DFT results

According to r²SCAN, Au2CuLa2 (space group C2/m) has a color coordinate L* of 80, an a* coordinate in CIELAB color space of 2, a b* (CIELAB color) of 15 and a CIELAB chroma of 15.
At the r²SCAN level, ZnFe6Ge6 (space group P6/mmm) shows a color coordinate L* of 79, an a* coordinate in CIELAB color space of -1, a b* (CIELAB color) of 2 and a CIELAB chroma of 3.
According to r²SCAN, Ga3Zn3Ti2 (space group Pmmm) has a color coordinate L* of 77, an a* coordinate in CIELAB color space of -3, a b* (CIELAB color) of 2 and a CIELAB chroma of 3.
According to r²SCAN, CaPt2Sn2 (space group P21/m) has a color coordinate L* of 84, an a* coordinate in CIELAB color space of -1, a b* (CIELAB color) of 11 and a CIELAB chroma of 11.
At the r²SCAN level, Cu3Pt4Rh (space group I4/mmm) shows a color coordinate L* of 88, an a* coordinate in CIELAB color space of -1, a b* (CIELAB color) of 3 and a CIELAB chroma of 4.
At the r²SCAN level, Nb12Rh3Ir (space group Pmmm) shows a color coordinate L* of 85, an a* coordinate in CIELAB color space of -2, a b* (CIELAB color) of 1 and a CIELAB chroma of 2.
At the r²SCAN level, Y2MnGaC (space group P4/mmm) shows a color coordinate L* of 76, an a* coordinate in CIELAB color space of -2, a b* (CIELAB color) of 1 and a CIELAB chroma of 3.
According to r²SCAN, NbFeRh2 (space group P4/mmm) has a color coordinate L* of 84, an a* coordinate in CIELAB color space of -1, a b* (CIELAB color) of 1 and a CIELAB chroma of 2.
At the r2SCAN+rVV10 level, PaOTe (space group P4/nmm) shows a color coordinate L* of 66, an a* coordinate in CIELAB color space of -3, a b* (CIELAB color) of -3 and a CIELAB chroma of 4.
According to r²SCAN, YRuSn3 (space group I4mm) has a color coordinate L* of 79, an a* coordinate in CIELAB color space of 0.00, a b* (CIELAB color) of 2 and a CIELAB chroma of 2.
According to r²SCAN, Sn5La2 (space group Cmmm) has a color coordinate L* of 83, an a* coordinate in CIELAB color space of 2, a b* (CIELAB color) of 1 and a CIELAB chroma of 2.
According to r2SCAN+rVV10, InSb4Te7 (space group P-3m1) has a color coordinate L* of 86, an a* coordinate in CIELAB color space of -1, a b* (CIELAB color) of -4 and a CIELAB chroma of 4.
According to r²SCAN, In3MoNb12 (space group Pmmm) has a color coordinate L* of 82, an a* coordinate in CIELAB color space of 1, a b* (CIELAB color) of 4 and a CIELAB chroma of 4.
According to r²SCAN, RuSrGe3 (space group I4mm) has a color coordinate L* of 80, an a* coordinate in CIELAB color space of 2, a b* (CIELAB color) of 13 and a CIELAB chroma of 13.
At the r²SCAN level, GaLaGe (space group P3m1) shows a color coordinate L* of 74, an a* coordinate in CIELAB color space of 1, a b* (CIELAB color) of 0.00 and a CIELAB chroma of 1.
According to r²SCAN, Y8AsP4S3 (space group R-3m) has a color coordinate L* of 54, an a* coordinate in CIELAB color space of -2, a b* (CIELAB color) of -9 and a CIELAB chroma of 9.
According to r²SCAN, Au3Sb (space group Pm-3m) has a color coordinate L* of 85, an a* coordinate in CIELAB color space of 0.00, a b* (CIELAB color) of -1 and a CIELAB chroma of 1.
According to r²SCAN, Al9Pt3Ca2 (space group Cmcm) has a color coordinate L* of 78, an a* coordinate in CIELAB color space of -1, a b* (CIELAB color) of -1 and a CIELAB chroma of 2.
According to r²SCAN, SnY2N (space group R-3m) has a color coordinate L* of 77, an a* coordinate in CIELAB color space of 1, a b* (CIELAB color) of -1 and a CIELAB chroma of 1.
According to r²SCAN, Zn6TiSc2 (space group P6/mmm) has a color coordinate L* of 77, an a* coordinate in CIELAB color space of 0.00, a b* (CIELAB color) of 7 and a CIELAB chroma of 7.
At the r²SCAN level, Zn5Ni2Ca (space group Immm) shows a color coordinate L* of 83, an a* coordinate in CIELAB color space of 6, a b* (CIELAB color) of 1 and a CIELAB chroma of 6.
At the r²SCAN level, GaCuRhTi (space group F-43m) shows a color coordinate L* of 76, an a* coordinate in CIELAB color space of 3, a b* (CIELAB color) of 4 and a CIELAB chroma of 5.
According to r²SCAN, Sc3CBi (space group Pm-3m) has a color coordinate L* of 66, an a* coordinate in CIELAB color space of 3, a b* (CIELAB color) of 5 and a CIELAB chroma of 6.
According to r²SCAN, TiRhPdSe4 (space group Cm) has a color coordinate L* of 74, an a* coordinate in CIELAB color space of -2, a b* (CIELAB color) of 7 and a CIELAB chroma of 7.